First-principles data

Q: What does r2SCAN give for neutral $\mathrm{Ni_{Zn}}$ in intermetallic LaNi$_{4}$Zn$_{2}$ in #139 (28 atoms per supercell)?
A: The mean outward shift of the defect site's first shell of neighbours is -0.061 Å and the largest shift of a host atom is 0.085 Å.

Task: estimate the r2SCAN result for a neutral Ru vacancy (next to 4 Al and 4 Nb) in TiNb2Ru6Al3 in I4/mmm (24-atom cell).
Answer: mean outward shift of the defect site's first shell of neighbours -0.021 Å and largest shift of a host atom 0.058 Å

Task: estimate the r2SCAN result for neutral $\mathrm{V_{Ge}}$ (site 6 of 6) in ordered Sn$_{0.125}$Ge$_{0.75}$Si$_{0.125}$ in #8 (32 atoms per supercell).
Answer: mean outward shift of the defect site's first shell of neighbours 0.348 Å and largest shift of a host atom 0.607 Å

Task: estimate the r2SCAN result for neutral $\mathrm{v_{V}}$ (4-fold site) in ZnV$_{2}$O$_{4}$ (zinc vanadium oxide) in #160 (28 atoms per supercell).
Answer: mean outward shift of the defect site's first shell of neighbours 0.214 Å and largest shift of a host atom 0.251 Å

Task: estimate the r2SCAN result for neutral $\mathrm{V_{Ba}}$ in Ba$_{2}$As (barium arsenide) in #225 (24 atoms per supercell).
Answer: mean outward shift of the defect site's first shell of neighbours 0.176 Å and largest shift of a host atom 0.404 Å

Task: estimate the r2SCAN result for neutral $\mathrm{V_{Rh}}$ (next to 10 Pt and 2 Rh) in intermetallic Rh$_{3}$Pt$_{5}$ in #139 (32 atoms per supercell).
Answer: mean outward shift of the defect site's first shell of neighbours -0.042 Å and largest shift of a host atom 0.057 Å

Q: What does r2SCAN give for neutral $\mathrm{Al_{S}}$ in Zr$_{3}$AlS (zirconium aluminum sulfide) in #63 (30 atoms per supercell)?
A: The mean outward shift of the defect site's first shell of neighbours is 0.104 Å and the largest shift of a host atom is 0.122 Å.

Q: What does r2SCAN give for a neutral Sr vacancy in BaSrFe2O6 in P4/mmm (40-atom cell)?
A: The mean outward shift of the defect site's first shell of neighbours is 0.056 Å and the largest shift of a host atom is 0.063 Å.

Task: estimate the r2SCAN+D3(BJ) result for a neutral W vacancy (site 3 of 3) in W3MoS5Te3 in Cm (24-atom cell).
Answer: mean outward shift of the defect site's first shell of neighbours -0.265 Å and largest shift of a host atom 0.539 Å

Task: estimate the r2SCAN result for neutral $\mathrm{V_{O}}$ in Sr$_{2}$CuO$_{2}$Cl$_{2}$ in #139 (35 atoms per supercell).
Answer: mean outward shift of the defect site's first shell of neighbours -0.062 Å and largest shift of a host atom 0.184 Å

Task: estimate the r2SCAN result for neutral $\mathrm{Ti_{Ca}}$ in CaTiIr$_{2}$Ge (calcium titanium iridium germanide) in #119 (25 atoms per supercell).
Answer: mean outward shift of the defect site's first shell of neighbours -0.041 Å and largest shift of a host atom 0.280 Å

Task: estimate the r2SCAN result for neutral $\mathrm{V_{Ru}}$ (site 1 of 2) in Sr$_{2}$Ru$_{3}$O$_{8}$ (strontium ruthenium oxide) in #12 (26 atoms per supercell).
Answer: mean outward shift of the defect site's first shell of neighbours 0.281 Å and largest shift of a host atom 0.507 Å

Q: What does r2SCAN+D3(BJ) give for neutral $\mathrm{Se_{Sb}}$ (site 2 of 4) in Bi$_{2}$Sb$_{4}$Se$_{4}$Te$_{5}$ in #1 (30 atoms per supercell)?
A: The mean outward shift of the defect site's first shell of neighbours is 0.075 Å and the largest shift of a host atom is 0.636 Å.

Q: What does r2SCAN give for a neutral Ag vacancy (site 4 of 4) in Ag7In3 in P-1 (30-atom cell)?
A: The mean outward shift of the defect site's first shell of neighbours is -0.039 Å and the largest shift of a host atom is 0.131 Å.

Q: What does r2SCAN give for neutral $\mathrm{V_{Ga}}$ in intermetallic FeCoGa$_{2}$ in #123 (32 atoms per supercell)?
A: The mean outward shift of the defect site's first shell of neighbours is -0.197 Å and the largest shift of a host atom is 0.402 Å.

Q: What does r2SCAN give for neutral $\mathrm{V_{Zn}}$ (site 3 of 3) in Cd$_{3}$HgZn$_{3}$S$_{7}$ (cadmium mercury zinc sulfide) in #160 (42 atoms per supercell)?
A: The mean outward shift of the defect site's first shell of neighbours is 0.107 Å and the largest shift of a host atom is 0.158 Å.